Computed values

Formula; Space group; System; Functional; Remark; Result; experiment
Ba2GeSiP4; C2/c; -; r²SCAN; -; formation energy per atom -0.82 eV per atom; -
RuTaO5; P4/nmm; -; r2SCAN+rVV10; the magnetic order is undecided; "maximum local moment m_max 0.40 Bohr magnetons; net magnetization 0.00 T; magnitude of the spin polarization at the Fermi level 0.00 %; energetic preference for ferromagnetism over the lowest-lying alternative ordering -1 meV per magnetic atom"; -
MgSb5; P-3m1; -; r2SCAN+rVV10; -; mean atomic volume 29.9 Å^3/atom; -
InTi2S4; Fd-3m; double counting: fixed, bands: r2scan, kelvin: 600; r2SCAN+DMFT at 600 K with a fixed double counting; -; spectral weight on magnetic ions normalised to the total at the poorer edge of the DMFT energy gap, assigned 0 if there is no gap or a broad band sets it 0.00 %; -
Ge2ClF3; P213; (210) surface; r²SCAN; perhaps lowered by a distortion; surface energy 0.12 J/m^2; -
TaNb2; I4/mmm; -; r2SCAN+DMFT at 600 K with a fixed double counting; -; spectral weight on magnetic ions normalised to the total at the poorer edge of the DMFT energy gap, assigned 0 if there is no gap or a broad band sets it 0.00 %; -
Cs2Ag3ZrF12; C2; -; HSE06; -; calculated electronic band gap 2.65 eV; -
NaLiCuOF2; P2_1/m; -; r²SCAN; -; formation energy per atom -2.14 eV per atom; -
Y2Zn2Se5; P-4m2; -; r2SCAN+rVV10; -; "density 5.42 g/cm³; E_compound − E_competing phases 20 meV atom⁻¹; cohesion energy 4.41 eV per atom"; -
NbCoPd4; P4/nmm; -; r²SCAN; the magnetic order is undecided; total magnetic moment per atom 0.00 μ_B/atom; -
Cu9Mg8Fe3Sb4O27; P-62m; -; r2SCAN+U; -; "density 5.10 g/cm³; E_compound − E_competing phases 27 meV atom⁻¹"; -
Fe9Si3O16; R3m; -; r²SCAN; -; "maximum local moment m_max 3.59 Bohr magnetons; net magnetization 1.17 T; energetic preference for ferromagnetism over the lowest-lying alternative ordering -82 meV per magnetic atom"; -
ReB2-type WB2; P63/mmc; -; r²SCAN; -; total magnetic moment per atom 0.00 μ_B/atom; -
MoMnC; Pna2_1; -; r²SCAN; -; "modulus of rigidity 107 GPa; tensile modulus 270 GPa"; -
(1 1 0)-oriented c-Zr3N4 surface; I-43d; -; r²SCAN; -; surface energy 2.23 J/m^2; -
TiS3; P2_1/m; -; r2SCAN+rVV10; -; calculated electronic band gap 0.49 eV; band gap 1.3 eV
ScFe2Ir4Zn; P4/mmm; -; r²SCAN; -; "modulus of rigidity 102 GPa; tensile modulus 265 GPa"; -
(3 3 1)-oriented LiVCoGe surface; F-43m; -; r²SCAN; -; surface energy 1.09 J/m^2; -
Ni2IrO5; P-1; -; HSE06; -; total magnetic moment per atom 0.12 μ_B/atom; -
GeW2O6; Pmc21; -; r²SCAN; the magnetic order is undecided; "maximum local moment m_max 0.09 Bohr magnetons; net magnetization 0.04 T; magnitude of the spin polarization at the Fermi level 45 %; energetic preference for ferromagnetism over the lowest-lying alternative ordering 2 meV per magnetic atom"; -
FeRu3Al2; P-3m1; -; r²SCAN; -; total magnetic moment per atom 0.00 μ_B/atom; -
TaFe6P4; P-6m2; (10-11) surface; r²SCAN; -; surface energy 1.83 J/m^2; -
Mg3AgSb3; P3m1; -; r2SCAN+rVV10; -; mean atomic volume 25.1 Å^3/atom; -
Ni3Pd13; Amm2; -; r2SCAN+DMFT at 600 K with a fixed double counting, paramagnetic; -; "Eg (DMFT, paramagnetic) 0.0 eV; maximum instantaneous local moment along a single axis (DMFT) 1.07 Bohr magnetons; largest long-lived local moment of the paramagnet along a single axis from dynamical mean-field theory 0.75 Bohr magnetons"; -
Zr2Pt2GeSi; P21/m; -; r2SCAN+D4; -; K0 191 GPa; -
FrK2As; P6_3cm; -; HSE06; -; calculated Eg^dir 0.40 eV; -
CaTaCu2As3; P222_1; -; r²SCAN; -; total magnetic moment per atom 0.00 μ_B/atom; -
KIn5S8; C2/m; -; HSE06; -; "calculated Eg^dir 2.41 eV; calculated band gap including spin-orbit coupling 2.32 eV"; -
HfAlC; P1; -; r²SCAN; -; formation energy per atom -0.71 eV per atom; -
ZnGaPO; P2_1; spin-restricted; r2SCAN+rVV10; -; formation energy per atom -1.05 eV per atom; -
γ-VH2; Fm-3m; no spin; r²SCAN; -; "density 4.79 g/cm³; cohesion energy 3.35 eV per atom; density of states at the Fermi level 0.443 per eV per atom"; VH2 (Fm-3m): density 4.51 g/cm³, cohesive energy 3.42 eV per atom
Mg2Si2As3P; C2; -; HSE06; -; calculated electronic band gap 1.83 eV; -